Computed values

Task: estimate the r²SCAN with HSE06 band edges result for W at the As position in SrAs₂O₆ (space group P3̄1m) (remark: further charges may be stable).
Answer: photoluminescence linewidth at 300 K for recombination of a valence-band hole with the defect in charge state 0 0.69 eV